Calculated properties

[r2SCAN] amorphous In-Ga-Zn oxide (In:Ga:Zn = 2:1:2), Ga atom (bonded to 4 O; 3.51 Å from the defect) at an O vacancy holding one H (charge -1; as H on metal; the missing O was bonded to 1 In, 1 Ga and 1 Zn; nearest metals Ga at 1.8 Å, Zn at 2.0 Å, In at 2.5 Å, Zn at 3.0 Å and Zn at 3.3 Å) (remark: not checked against measurements; a learned potential made the glass; it may ionize in a larger cell; metals trap two of the electrons, and in HSE06 such forms are almost never as stable as charge +1; includes a lasting rearrangement of the glass; without the cell's charged background, about 0.2 eV higher per unit of positive charge; with the core hole its sign may differ): initial-state Ga 1s binding-energy shift (relative to its element's mean in the defect-free film) = 0.33 eV, initial-state Ga 1s binding-energy shift (relative to the same atom without the defect) = 0.27 eV
[DD-PBE0 on r2SCAN+rVV10 geometries] perovskite SrTiO3 with 1 Y for Ti and 1 Nb for Ti in 8 formula units, lowest arrangement found, stress-free, space group P1 (remark: not checked against measurements): computed band gap = 3.82 eV
[ωB97X-D3(BJ)] gaseous ScCl3(NCMe)⁻, doublet, anion of: (acetonitrile)trichloroscandium: Hirshfeld charge on the Sc atom = 0.42 e, Hirshfeld charge on each Cl atom = -0.35 e, Hirshfeld charge on the acetonitrile ligand = -0.37 e, Hirshfeld spin population on the Sc atom = 0.12, Hirshfeld spin population on each Cl atom = 0.01, Hirshfeld spin population on the acetonitrile ligand = 0.86
[HISS] O vacancy near the o-Hf0.5Zr0.5O2(100)/a-SiO2 interface, depth 1.8 Å into o-Hf0.5Zr0.5O2 measured from interface 2, 1 Hf + 2 Zr coordination (remark: one site in one model; the same calculation in HSE06 missed its lab check): transition level above valence band of orthorhombic Hf0.5Zr0.5O2 (+1/0) = 4.68 eV, transition level above valence band of orthorhombic Hf0.5Zr0.5O2 (0/-2) = 5.76 eV
[RPBE on r2SCAN geometries] monoclinic HfO2(-111) after fluorination to a coverage of 18.3 F/nm², one impact of a neutral 50 eV Ar atom, incident along the normal, aimed at a point 0.1 Å from the middle of the widest gap between the top atoms, on a line that passes 1.73 Å from F 1.0 Å above the top and 1.85 Å from F 0.3 Å above the top, slab at 0 K (remark: not checked against measurements; a longer run might end differently; one trajectory, not a mean; too near zero to tell its sign): lasting energy change (of the relaxed slab and whatever left it, at rest, over the untouched slab and the free projectile) = -0.02 eV
[RPBE//rev-vdW-DF2] reaction MoO2(CH3)Cl* + H* → MoO2Cl* + CH4* on the Mo(110) surface (remark: this method puts whole depositions too far uphill): reaction energy (each species adsorbed separately) = -0.12 eV
[harmonic transition-state theory on r2SCAN+rVV10//rev-vdW-DF2] Langmuir–Hinshelwood step H* + Ti(CH3CH(CH3)O)(NH)* → CH3CH(CH3)OH* + Ti(NH)* on TiN(100) (N/Ti-terminated) (remark: the same calculation in rev-vdW-DF2 missed its lab check on barriers; the saddle is only one stage's, and another may be higher; DFT didn't follow the whole path): log10 of the forward rate constant in s⁻¹ (200 °C, per site at unit coverages) = -13.0, log10 of the forward rate constant in s⁻¹ (300 °C, per site at unit coverages) = -8.3, log10 of the forward rate constant in s⁻¹ (400 °C, per site at unit coverages) = -5.0, log10 of the backward rate constant in s⁻¹ (300 °C, per site at unit coverages) = 11.0
[ωB97M-V//ωB97X-D3(BJ)] gas-phase dissociation IrMeF3⁻ → IrF3 + CH3⁻ (remark: not checked against measurements): dissociation energy at 0 K = 5.86 eV
[LDA] Pca2₁ HfO2 with 6.25% Y on cation sites and compensating vacancies on 1.56% of O sites, dopants filling adjacent cation planes perpendicular to the b axis in turn, supercell of Hf30Y2O63, σij = 0 for all components: lattice constant a = 5.196 Å, lattice constant b = 4.992 Å, lattice constant c = 5.022 Å
[BEEF-vdW on rescaled rev-vdW-DF2 geometries] Sb_Al defect 4.9 Å beneath the Al/Sc-terminated (111) surface of Al3Sc (remark: the same calculation in rev-vdW-DF2 missed its lab check on pure metals): substitution energy (Sb taken from gaseous SbH3 minus 3/2 H2, Al returned to solid Al) = -0.73 eV
[PBEsol] RuB2 [Pmmn], r2SCAN structure, axes a < c < b: ballistic conductance per area (across the (111) plane) = 0.373 ×10¹⁵ S/m²
[ωB97X-D3(BJ)] gaseous InHEt2, name: diethylhydridoindium: zero-point energy = 3.675 eV
[harmonic transition-state theory on optB88-vdW//rev-vdW-DF2] the reaction Ta(CH3OH)(CH3O)N* → Ta(CH3O)N* + CH3OH* on N-terminated ε-TaN(10-11) (remark: the same calculation in rev-vdW-DF2 missed its lab check on barriers; the barrier may be far too high, as the path may not begin at the reactant's lowest pose): log10 of the forward rate constant in s⁻¹ (200 °C) = 6.7, log10 of the forward rate constant in s⁻¹ (300 °C) = 8.1, log10 of the forward rate constant in s⁻¹ (400 °C) = 9.0, log10 of the backward rate constant in s⁻¹ (300 °C, per site at unit coverages) = 6.0
[r2SCAN ΔSCF] zinc-blende SiGe [F-43m], B on Si's site next to interstitial O, an ordered alloy, charge -1, atom: Ge with 1 O at 1.81 Å, 1 B at 2.09 Å and 2 Si at 2.41 Å, 1.8 Å from the defect (remark: such values missed their lab check; one k-point can split like atoms by about 0.3 eV): initial-state part of the Ge 2p shift (relative to the perfect crystal) = -0.32 eV, final-state (screening) part of the Ge 2p shift (relative to the perfect crystal) = 0.29 eV
[r2SCAN on r2SCAN+rVV10 geometries] Si32P4O74 model of phosphosilicate glass with one phosphorus atom per eight silicon atoms, one triplet O2 molecule, deepest energy well in a single cell, centered 3.09 Å from the closest atom of the undisturbed matrix, with a closest O–O contact of 3.09 Å (remark: not checked against measurements; the glass is a bond-switching model; the search can miss sites where the gas takes an electron or reacts): solution energy (from the free gas, negative if bound) = -0.10 eV
[r2SCAN+rVV10] P(NMe2)3 adsorbed on α-cristobalite SiO2(101) with 4.9 single silanols per nm², non-dissociative adsorption, θ = 0.61 nm⁻²: net Bader charge on the adsorbate = 0.11 e, vacuum level shift on adsorption = -0.28 eV